First-principles data

r²SCAN predicts that trigonal V2Au2MgBaO8 in No. 147 (on the lattice of BaMgAg2V2O8) has a calculated band gap of 1.9 eV.

r2SCAN+D3(BJ) gives AgHS in Aem2 (remark: without LO-TO splitting) a highest zone-center phonon of 2426 cm⁻¹.

HSE gives rhombohedral CsBa2NaCl6 in No. 146 a calculated smallest direct gap of 6.449 eV.

GGA-PBEsol gives tetragonal ordered AlAs0.4Sb0.6 in No. 119 (+2% biaxial strain in the (001) plane) a lowest optical phonon at the zone centre (negative if imaginary) of 54.13 cm⁻¹, a mean lattice thermal conductivity at 300 K of 25.65 W/(m K), a lattice thermal conductivity across the c axis at 300 K of 29.85 W/(m K) and a mean lattice thermal conductivity at 300 K with a single isotope of each element of 26.04 W/(m K).